Computed values

- polar Pca2₁ orthorhombic ZrO₂, (101) film at -3% biaxial strain, uniform polarization reversal with oxygen crossing the cation planes, through Pbcm: r2SCAN+rVV10 (remark: not checked against measurements) switching barrier 92.6 meV per formula unit, spontaneous polarization (half the charge switched along c) 63.3 μC/cm², spontaneous polarization (normal to the film) 46.9 μC/cm²
- wurtzite AlN co-doped with Li (2.08% of cation sites) and Ti (4.17% of cation sites), stress-free, one quasi-random Al45Ti2LiN48 cell, lowest unconstrained path found for polarization reversal in 48 formula units: r2SCAN (remark: not checked against measurements) switching barrier 80.1 meV per formula unit